First-principles data

Q: What does DFT (PBEsol) give for InGaAsP (P-4m2) (+1.5% uniaxial strain along [001], other dimensions held) (remark: without LO-TO splitting)?
A: The top zone-centre optical mode is 335 cm-1.

Q: What does DFT-LDA give for ZrTaCoSi2 (F222)?
A: The density of states within about 0.4 eV of the Fermi energy is 0.896 states/eV per atom, the near-EF spin polarization is -0.36 % and the maximum spin magnetic moment on a single atom is 0.876 μ_B.

Q: What does r2SCAN meta-GGA give for Ge2BiGaSe5 (Cm)?
A: The computed smallest direct gap is 1.104 eV.

Q: What does rVV10 give for K2ThBr6 (P-31m)?
A: The computed smallest direct gap is 3.846 eV.